MgCd2SeTe2 [Imm2] was studied in optB88-vdW, where its theoretical widest gap near the Fermi level equals 0.999 eV and its theoretical gap between filled and empty levels equals 0.999 eV.
Within GW (G₀W₀@r²SCAN), KBrF<sub>4</sub> [I4/mcm] is found to have a theoretical widest gap near the Fermi level of 7.813 eV and a theoretical gap between filled and empty levels of 7.813 eV.
Zn-site In (InZn) (site 4 of 4) in Cd<sub>4</sub>Zn<sub>4</sub>Se<sub>7</sub>Te [Pm] (1/8 substitution) was studied in DFT-HSE06 (remark: doubtful), where its theoretical widest gap near the Fermi level equals 0.909 eV, its net spin moment of the cell equals 0.000 μB and its largest spin moment on one atom equals 0.000 μB.
O-site N (NO) (4-fold site) in Rb<sub>2</sub>Li<sub>2</sub>ThO<sub>4</sub> [C2/m] (1/16 substitution) was studied in DD-RSH-CAM (remark: doubtful), where its theoretical widest gap near the Fermi level equals 4.743 eV.